When a vacancy of O in monoclinic HfO2 (space group P21/c) (charge -2, spin 1, on the O site with 4 Hf at a mean 2.20 Å, about C1 symmetry, nucleus: Hf with 6 O at 2.10 to 2.26 Å, with the most spin) is calculated with PBEsol on HSE06 geometries (remark: hardly checked against measurements for such a metal; the ground state is unsure; the orbital term is left out, and may be large; the isotropic part lacks core polarization), the Hf-177 isotropic HFCC is 23.0 MHz and the axial hyperfine constant b of hafnium-177 with A∥ = a + 2b is -2.76 MHz.